DFT results

| compound | symmetry | system | theory | mean atomic volume [A^3/atom] |
|---|---|---|---|---|
| Ba2ZrPbO6 | #123 | +1.5% biaxial strain in the (001) plane | PBE | 16 |